Computed values

Al substituting for Fe in MnFeSi in P-62m (x_Al = 11.1%) was studied in DFT-PBEsol, where its DOS within ~0.4 eV of E_F equals 0.680 states/eV per atom, its near-E_F spin polarization equals 3.16 %, its M_tot per cell equals 35.58 μ_B and its largest local magnetic moment (spin contribution) equals 2.755 μ_B.
S substituting for O in Cu6InO8 in I4/mmm (1 out of 16) was studied in SCAN+rVV10, where its DOS within ~0.4 eV of E_F equals 0.431 states/eV per atom.